Calculated properties

| Crystal | Symmetry | System | experimental value | Method | Remark | Ionisation energy [eV] |
|---|---|---|---|---|---|---|
| orthorhombic MgGeN2 | Pna21 | (100) surface, 8.3 Å film | - | HSE03 | - | 5.49 |
| NaSnN | P63mc | (11-20) facet, 10.0 Å thick film | - | PBEsol | - | 3.49 |
| Ga2AlAs2Sb | Pmn21 | (100) facet, 6.2 Å thick film | - | HSE06@PBE | - | 5.29 |
| Cd2ZnSeTe2 | Imm2 | (010) facet, 6.5 Å thick film | - | PBE0@PBE | - | 5.94 |
| CsLiTeO4 | I-4 | (100) surface, 9.1 Å film | - | PBE | - | 6.76 |
| orthorhombic MgSiN2 | - | (100) facet, 8.0 Å thick film | - | PBE | - | 4.78 |
| ordered InP0.2As0.4Sb0.4 | R3m | (11-20) facet, 6.7 Å thick film | - | PBE | - | 4.85 |
| ScBiSb2Te6 | Cm | nanosheet, 3-layer stack | - | rVV10 | doubtful | 5.62 |
| ordered InSe0.5S0.5 | P-3m1 | nanosheet, 2-layer stack | - | HSE06 | - | 6.41 |
| WZ InP | - | (10-10) facet, 14.2 Å thick film | InP (F-43m): ionisation energy 5.7 eV (photoemission threshold) | RPBE+D3 | - | 5.02 |
| GeSb2Se2Te2 | R3m | nanosheet, 2-layer stack | - | TPSS | doubtful | 4.67 |
| SnGeS2 | Pmc21 | sheet, 2 layers | - | LDA | doubtful | 4.13 |
| monoclinic InSe | C2/m | nanosheet, 2-layer stack | - | LDA | - | 5.58 |
| Sb2SeTe2 | R3m | nanosheet, 2-layer stack | - | PBEsol+D3(BJ) | doubtful | 4.52 |
| theta-Al2O3 | - | (001) facet, 5.5 Å thick film | - | PBE | - | 6.54 |
| wurtzite GaN | - | (10-10) facet, 8.3 Å thick film | GaN (P63mc): ionisation energy 7.5 eV (p-type; sum of electron affinity and band gap) | vdW-DF2 | - | 5.91 |
| MgCrO4 | I41/amd | (110) facet, 9.4 Å thick film | - | r2SCAN | doubtful | 7.97 |
| InGaSSe | P63mc | sheet, 1 layer | - | r2SCAN+D3(BJ) | doubtful | 6.11 |
| ordered B2CSe0.5S0.5 | - | nanosheet | - | revTPSS | doubtful | 4.17 |
| ordered Sc0.5Ga0.5N | P3m1 | (11-20) facet, 8.4 Å thick film | - | LDA | - | 4.68 |
| Al2CTe | R3m | (11-20) facet, 3.6 Å thick film | - | PBEsol | - | 5.06 |
| InGaNAs | P3m1 | (11-20) surface, 3.7 Å film | - | PBEsol | - | 5.36 |
| InGa5Te5Se | Cm | nanosheet, layer count 1 | - | PBE+D3(BJ) | doubtful | 5.16 |
| PbCdTe2 | R-3m | (11-20) facet, 6.7 Å thick film | - | PBEsol | - | 4.61 |
| SnGeS2Se2 | Pm | sheet, 3 layers | - | LDA | doubtful | 5.79 |
| GaAl2SbAs2 | I-4m2 | (100) facet, 8.4 Å thick film | - | RPBE | - | 4.65 |
| Mg2Pb | - | (110)-oriented film, ~10 Å thick | - | r2SCAN | - | 3.70 |
| Sr2CN2Cl2 | C2/m | (010) surface, 10.6 Å film | - | revPBE+D3(BJ) | - | 4.56 |
| MgHf2O5 | Cmcm | (001) surface, 5.2 Å film | - | r2SCAN | - | 5.69 |
| GeS | - | nanosheet | - | HSEsol | - | 5.42 |
| Y2ScAlO6 | - | (11-20)-oriented film, ~8 Å thick | - | WC | - | 6.08 |
| AlBNAs | R3m | (11-20) facet, 4.9 Å thick film | - | LDA | - | 5.02 |